{"compound": "B1 lithium chloride", "system": "pressurized to 4 GPa", "lab value": "LiCl (rock salt, Fm-3m) at ambient pressure: band gap = 9.4 eV (mostly low-temperature values)", "method": "GW (G₀W₀@PBE)", "calculated direct band gap [eV]": 9.733}